Calculated properties

Crystal & Space group & Case & Theory & Remark & Result \\
\hline
BaPdGeSi2 & I4mm, no. 107 & - & GGA-PBEsol & - & second-order elastic constant C33 139.4 GPa; second-order elastic constant C44 56.86 GPa; ν_VRH 0.259; speed of sound (longitudinal, polycrystalline) 4.941 km s⁻¹; transverse sound velocity v_t of the polycrystalline aggregate 2.817 km s⁻¹; Debye temperature Θ_D from the average sound velocity 343.8 K \\
L12 TiAl3 & Pm-3m & -0.5% biaxial strain in the (001) plane & HSE & - & volume per atom 15 Å^3/atom \\
SnSiC & P-3m1 & +1.5% uniaxial strain along [1-100] & SevenNet-0 (machine-learned potential) & - & lowest zone-center optical phonon frequency (negative if imaginary) 55.29 cm-1 \\
FePd & I41/amd, no. 141 & +1% isotropic strain within the (001) plane & r²SCAN & doubtful & lowest zone-center optical phonon frequency (negative if imaginary) -219.7 cm-1 \\